When holes in BiB3O6 in Pca21 is calculated with r2SCAN+SOC, the absolute Seebeck coefficient S(T = 300 K) at doping level N = 1e+18 cm⁻³ is 698 μV K⁻¹, the absolute Seebeck coefficient S(T = 300 K) at doping level N = 1e+19 cm⁻³ is 500 μV K⁻¹, the absolute Seebeck coefficient S(T = 300 K) at doping level N = 1e+20 cm⁻³ is 304 μV K⁻¹ and the absolute Seebeck coefficient S(T = 300 K) at doping level N = 1e+21 cm⁻³ is 136 μV K⁻¹.
When hole carriers in hexagonal-diamond germanium is calculated with HSE06+SOC, the absolute Seebeck coefficient S(T = 300 K) at doping level N = 1e+18 cm⁻³ is 279 μV K⁻¹, the absolute Seebeck coefficient S(T = 300 K) at doping level N = 1e+19 cm⁻³ is 139 μV K⁻¹ and the absolute Seebeck coefficient S(T = 300 K) at doping level N = 1e+20 cm⁻³ is 66 μV K⁻¹.
We ran r2SCAN+SOC on electrons in the conduction band of potassium pyruvate (C3H3KO3) in P21/c, monoclinic and found that its absolute Seebeck coefficient S(T = 300 K) at doping level N = 1e+18 cm⁻³ is -651 μV K⁻¹, its absolute Seebeck coefficient S(T = 300 K) at doping level N = 1e+19 cm⁻³ is -452 μV K⁻¹, its absolute Seebeck coefficient S(T = 300 K) at doping level N = 1e+20 cm⁻³ is -254 μV K⁻¹ and its absolute Seebeck coefficient S(T = 300 K) at doping level N = 1e+21 cm⁻³ is -73 μV K⁻¹.
When electrons in Ba3ScTe5 in P63/mcm is calculated with r2SCAN+SOC (remark: The undoped crystal's own electrons and holes change the coefficient by 10 μV/K or more up to 10²¹ per cm³ at 300 K, up to 10²¹ at 600 K and up to 10²¹ at 900 K, and the second set's often at heavier doping and lower temperature too. Those values, of which some even have their sign reversed, hang on the overlap, and on giving electrons and holes the same relaxation time. r2SCAN can close a real gap. HSE06 gives these bands no gap), the absolute Seebeck coefficient S(T = 300 K) at doping level N = 1e+18 cm⁻³ is -3 μV K⁻¹, the absolute Seebeck coefficient S(T = 300 K) at doping level N = 1e+19 cm⁻³ is -3 μV K⁻¹ and the absolute Seebeck coefficient S(T = 300 K) at doping level N = 1e+20 cm⁻³ is -3 μV K⁻¹.
We ran HSE06+SOC on hole carriers in Ba5Nb2O10 in Cmc21, orthorhombic (remark: The holes are so heavy that they may hop rather than move in bands, which the calculation assumes) and found that its absolute Seebeck coefficient S(T = 300 K) at doping level N = 1e+18 cm⁻³ is 781 μV K⁻¹, its absolute Seebeck coefficient S(T = 300 K) at doping level N = 1e+19 cm⁻³ is 582 μV K⁻¹, its absolute Seebeck coefficient S(T = 300 K) at doping level N = 1e+20 cm⁻³ is 384 μV K⁻¹ and its absolute Seebeck coefficient S(T = 300 K) at doping level N = 1e+21 cm⁻³ is 186 μV K⁻¹.
We ran r2SCAN+SOC on holes in BaAl2Si2 in Cmcm (remark: The undoped crystal's own electrons and holes change the coefficient by 10 μV/K or more up to 10²¹ per cm³ at 300 K, up to 10²¹ at 600 K and up to 10²¹ at 900 K, and the second set's often at heavier doping and lower temperature too. Those values, of which some even have their sign reversed, hang on the overlap, and on giving electrons and holes the same relaxation time. r2SCAN can close a real gap) and found that its absolute Seebeck coefficient S(T = 300 K) at doping level N = 1e+18 cm⁻³ is -6 μV K⁻¹, its absolute Seebeck coefficient S(T = 300 K) at doping level N = 1e+19 cm⁻³ is -6 μV K⁻¹ and its absolute Seebeck coefficient S(T = 300 K) at doping level N = 1e+21 cm⁻³ is 5 μV K⁻¹.
We ran HSE06+SOC on holes in hexagonal GeSb4Te7 in P-3m1 and found that its absolute Seebeck coefficient S(T = 300 K) at doping level N = 1e+21 cm⁻³ is 10 μV K⁻¹.
When hole carriers in tetragonal dicopper sulfide is calculated with HSE06+SOC, the absolute Seebeck coefficient S(T = 300 K) at doping level N = 1e+18 cm⁻³ is 718 μV K⁻¹, the absolute Seebeck coefficient S(T = 300 K) at doping level N = 1e+19 cm⁻³ is 519 μV K⁻¹, the absolute Seebeck coefficient S(T = 300 K) at doping level N = 1e+20 cm⁻³ is 324 μV K⁻¹ and the absolute Seebeck coefficient S(T = 300 K) at doping level N = 1e+21 cm⁻³ is 144 μV K⁻¹.
We ran r2SCAN+SOC on electrons in the conduction band of TlBe2F5 in C2/c, monoclinic and found that its absolute Seebeck coefficient S(T = 300 K) at doping level N = 1e+21 cm⁻³ is -23 μV K⁻¹.
When hole carriers in Bi4GeTe6S in P-3m1, trigonal is calculated with r2SCAN+SOC (remark: The undoped crystal's own electrons and holes change the coefficient by 10 μV/K or more up to 10¹⁹ per cm³ at 300 K, up to 10²⁰ at 600 K and up to 10²⁰ at 900 K, and the second set's often at heavier doping and lower temperature too. Those values, of which some even have their sign reversed, hang on the gap, and on giving electrons and holes the same relaxation time. r2SCAN can close a real gap. HSE06 gives these bands a gap of 0.06 eV), the absolute Seebeck coefficient S(T = 300 K) at doping level N = 1e+18 cm⁻³ is 11 μV K⁻¹ and the absolute Seebeck coefficient S(T = 300 K) at doping level N = 1e+21 cm⁻³ is 0 μV K⁻¹.
When hole carriers in indium trifluoride (InF3) in R-3c, rhombohedral is calculated with HSE06+SOC, the absolute Seebeck coefficient S(T = 300 K) at doping level N = 1e+21 cm⁻³ is 169 μV K⁻¹.
When holes in Zn2InGaO5 in P63/mmc is calculated with r2SCAN+SOC, the absolute Seebeck coefficient S(T = 300 K) at doping level N = 1e+18 cm⁻³ is 698 μV K⁻¹, the absolute Seebeck coefficient S(T = 300 K) at doping level N = 1e+19 cm⁻³ is 500 μV K⁻¹, the absolute Seebeck coefficient S(T = 300 K) at doping level N = 1e+20 cm⁻³ is 307 μV K⁻¹ and the absolute Seebeck coefficient S(T = 300 K) at doping level N = 1e+21 cm⁻³ is 138 μV K⁻¹.
We ran r2SCAN+SOC on electrons in the conduction band of Ca4MgSi2N6 in Fddd, orthorhombic and found that its absolute Seebeck coefficient S(T = 300 K) at doping level N = 1e+21 cm⁻³ is -59 μV K⁻¹.
When hole carriers in BaMg2Pb2 in P4/nmm, tetragonal is calculated with r2SCAN+SOC (remark: The undoped crystal's own electrons and holes change the coefficient by 10 μV/K or more up to 10²¹ per cm³ at 300 K, up to 10²¹ at 600 K and up to 10²¹ at 900 K, and the second set's often at heavier doping and lower temperature too. Those values, of which some even have their sign reversed, hang on the overlap, and on giving electrons and holes the same relaxation time. r2SCAN can close a real gap. HSE06 gives these bands no gap), the absolute Seebeck coefficient S(T = 300 K) at doping level N = 1e+19 cm⁻³ is -19 μV K⁻¹.
We ran r2SCAN+SOC on hole carriers in Cd5Te4S in R3m, rhombohedral (remark: The undoped crystal's own electrons and holes change the coefficient by 10 μV/K or more up to 10¹⁸ per cm³ at 600 K and up to 10¹⁹ at 900 K, and the second set's often at heavier doping and lower temperature too. Those values hang on the gap, and on giving electrons and holes the same relaxation time. r2SCAN usually makes a gap too narrow. HSE06 gives these bands a gap of 0.84 eV) and found that its absolute Seebeck coefficient S(T = 300 K) at doping level N = 1e+21 cm⁻³ is 30 μV K⁻¹.
We ran r2SCAN+SOC on electrons in the conduction band of Co2PdNb4Se12 in C2/m, monoclinic (remark: The undoped crystal's own electrons and holes change the coefficient by 10 μV/K or more up to 10²⁰ per cm³ at 300 K, up to 10²⁰ at 600 K and up to 10²⁰ at 900 K, and the second set's often at heavier doping and lower temperature too. Those values hang on the overlap, and on giving electrons and holes the same relaxation time. r2SCAN can close a real gap) and found that its absolute Seebeck coefficient S(T = 300 K) at doping level N = 1e+19 cm⁻³ is -29 μV K⁻¹ and its absolute Seebeck coefficient S(T = 300 K) at doping level N = 1e+20 cm⁻³ is -43 μV K⁻¹.
We ran r2SCAN+SOC on electrons in the conduction band of calcium tellurate (CaTeO4) in Pbcn, orthorhombic and found that its absolute Seebeck coefficient S(T = 300 K) at doping level N = 1e+21 cm⁻³ is -18 μV K⁻¹.
We ran HSE06+SOC on hole carriers in CsCu2ICl2 in P21/m, monoclinic and found that its absolute Seebeck coefficient S(T = 300 K) at doping level N = 1e+18 cm⁻³ is 616 μV K⁻¹, its absolute Seebeck coefficient S(T = 300 K) at doping level N = 1e+19 cm⁻³ is 418 μV K⁻¹, its absolute Seebeck coefficient S(T = 300 K) at doping level N = 1e+20 cm⁻³ is 228 μV K⁻¹ and its absolute Seebeck coefficient S(T = 300 K) at doping level N = 1e+21 cm⁻³ is 64 μV K⁻¹.
We ran HSE06+SOC on hole carriers in zinc(II) sulfide (ZnS) in P63mc, hexagonal and found that its absolute Seebeck coefficient S(T = 300 K) at doping level N = 1e+18 cm⁻³ is 543 μV K⁻¹, its absolute Seebeck coefficient S(T = 300 K) at doping level N = 1e+19 cm⁻³ is 348 μV K⁻¹, its absolute Seebeck coefficient S(T = 300 K) at doping level N = 1e+20 cm⁻³ is 178 μV K⁻¹ and its absolute Seebeck coefficient S(T = 300 K) at doping level N = 1e+21 cm⁻³ is 63 μV K⁻¹.
We ran HSE06+SOC on holes in Ba3Sn2O7 in I4/mmm and found that its absolute Seebeck coefficient S(T = 300 K) at doping level N = 1e+18 cm⁻³ is 738 μV K⁻¹, its absolute Seebeck coefficient S(T = 300 K) at doping level N = 1e+19 cm⁻³ is 540 μV K⁻¹, its absolute Seebeck coefficient S(T = 300 K) at doping level N = 1e+20 cm⁻³ is 343 μV K⁻¹ and its absolute Seebeck coefficient S(T = 300 K) at doping level N = 1e+21 cm⁻³ is 154 μV K⁻¹.
We ran HSE06+SOC on hole carriers in Ba3SiO in Imma, orthorhombic and found that its absolute Seebeck coefficient S(T = 300 K) at doping level N = 1e+18 cm⁻³ is 357 μV K⁻¹, its absolute Seebeck coefficient S(T = 300 K) at doping level N = 1e+19 cm⁻³ is 179 μV K⁻¹, its absolute Seebeck coefficient S(T = 300 K) at doping level N = 1e+20 cm⁻³ is 84 μV K⁻¹ and its absolute Seebeck coefficient S(T = 300 K) at doping level N = 1e+21 cm⁻³ is 44 μV K⁻¹.
When hole carriers in calcium hexaluminate (CaAl12O19) in P63/mmc, hexagonal is calculated with HSE06+SOC, the absolute Seebeck coefficient S(T = 300 K) at doping level N = 1e+18 cm⁻³ is 566 μV K⁻¹, the absolute Seebeck coefficient S(T = 300 K) at doping level N = 1e+19 cm⁻³ is 368 μV K⁻¹, the absolute Seebeck coefficient S(T = 300 K) at doping level N = 1e+20 cm⁻³ is 171 μV K⁻¹ and the absolute Seebeck coefficient S(T = 300 K) at doping level N = 1e+21 cm⁻³ is 14 μV K⁻¹.
When electrons in Ba3Rh(CN)3 in P63/m is calculated with r2SCAN+SOC (remark: The undoped crystal's own electrons and holes change the coefficient by 10 μV/K or more up to 10¹⁸ per cm³ at 600 K and up to 10¹⁹ at 900 K, and the second set's often at heavier doping and lower temperature too. Those values hang on the gap, and on giving electrons and holes the same relaxation time. r2SCAN usually makes a gap too narrow. HSE06 gives these bands a gap of 0.97 eV), the absolute Seebeck coefficient S(T = 300 K) at doping level N = 1e+21 cm⁻³ is -22 μV K⁻¹.
When holes in BaBi2O5 in Cmcm is calculated with HSE06+SOC, the absolute Seebeck coefficient S(T = 300 K) at doping level N = 1e+18 cm⁻³ is -6 μV K⁻¹.
We ran HSE06+SOC on hole carriers in Ta2PdSe2S4 in C2/m, monoclinic and found that its absolute Seebeck coefficient S(T = 300 K) at doping level N = 1e+21 cm⁻³ is 6 μV K⁻¹.
When electrons in the conduction band of warwickite-type MgScO(BO3) is calculated with HSE06+SOC, the absolute Seebeck coefficient S(T = 300 K) at doping level N = 1e+18 cm⁻³ is -618 μV K⁻¹, the absolute Seebeck coefficient S(T = 300 K) at doping level N = 1e+19 cm⁻³ is -421 μV K⁻¹, the absolute Seebeck coefficient S(T = 300 K) at doping level N = 1e+20 cm⁻³ is -228 μV K⁻¹ and the absolute Seebeck coefficient S(T = 300 K) at doping level N = 1e+21 cm⁻³ is -66 μV K⁻¹.
We ran HSE06+SOC on electrons in the conduction band of NaBa4B3N6 in Im-3m, cubic and found that its absolute Seebeck coefficient S(T = 300 K) at doping level N = 1e+18 cm⁻³ is -376 μV K⁻¹, its absolute Seebeck coefficient S(T = 300 K) at doping level N = 1e+19 cm⁻³ is -193 μV K⁻¹, its absolute Seebeck coefficient S(T = 300 K) at doping level N = 1e+20 cm⁻³ is -94 μV K⁻¹ and its absolute Seebeck coefficient S(T = 300 K) at doping level N = 1e+21 cm⁻³ is -52 μV K⁻¹.
When hole carriers in LaNb7O12 in P21/c, monoclinic is calculated with r2SCAN+SOC (remark: The undoped crystal's own electrons and holes change the coefficient by 10 μV/K or more up to 10¹⁹ per cm³ at 600 K and up to 10²⁰ at 900 K, and the second set's often at heavier doping and lower temperature too. Those values hang on the gap, and on giving electrons and holes the same relaxation time. r2SCAN usually makes a gap too narrow), the absolute Seebeck coefficient S(T = 300 K) at doping level N = 1e+21 cm⁻³ is 46 μV K⁻¹.
We ran r2SCAN+SOC on electrons in the conduction band of Ba3InB9O18 in P63/m, hexagonal and found that its absolute Seebeck coefficient S(T = 300 K) at doping level N = 1e+20 cm⁻³ is -87 μV K⁻¹.
When electrons in the conduction band of hR6-calcium disilicide is calculated with HSE06+SOC, the absolute Seebeck coefficient S(T = 300 K) at doping level N = 1e+21 cm⁻³ is -7 μV K⁻¹.
When hole carriers in Cd4ZnO5 in R3m, rhombohedral is calculated with HSE06+SOC, the absolute Seebeck coefficient S(T = 300 K) at doping level N = 1e+18 cm⁻³ is 634 μV K⁻¹, the absolute Seebeck coefficient S(T = 300 K) at doping level N = 1e+19 cm⁻³ is 436 μV K⁻¹, the absolute Seebeck coefficient S(T = 300 K) at doping level N = 1e+20 cm⁻³ is 240 μV K⁻¹ and the absolute Seebeck coefficient S(T = 300 K) at doping level N = 1e+21 cm⁻³ is 85 μV K⁻¹.
When electrons in the conduction band of Sn2As2Te5 in P-3m1, trigonal is calculated with r2SCAN+SOC (remark: The undoped crystal's own electrons and holes change the coefficient by 10 μV/K or more up to 10¹⁹ per cm³ at 300 K, up to 10²⁰ at 600 K and up to 10²⁰ at 900 K, and the second set's often at heavier doping and lower temperature too. Those values, of which some even have their sign reversed, hang on the gap, and on giving electrons and holes the same relaxation time. r2SCAN usually makes a gap too narrow), the absolute Seebeck coefficient S(T = 300 K) at doping level N = 1e+21 cm⁻³ is -55 μV K⁻¹.